crystal; system; method; remark; E_segr vs the same defect in bulk Al3Sc (<0 = bound) [eV]
diffusion of the pair of substitutional S and a vacancy on Al sites along the coincidence interface of Al3Sc(111) with Ti-terminated TiN(111); 1:4 coincidence cell, rotation angle 0°, TiN strained by -3.4% and -3.4%; RPBE; "the same calculation in r2SCAN missed its lab check; an idealized interface"; -0.34
diffusion of the pair of substitutional P and a vacancy on Al sites along the coincidence interface of Al3Sc(111) with Ta-terminated WC-type TaN(0001); 1:4 coincidence cell, rotation angle 0°, TaN strained by -1.6% and -1.6%; RPBE; "the same calculation in r2SCAN missed its lab check; an idealized interface"; -0.08
diffusion of the pair of substitutional P and a vacancy on Al sites along the Σ5 (310)[001] symmetric tilt grain boundary in L12 Al3Sc; -; RPBE; not checked against measurements; -1.81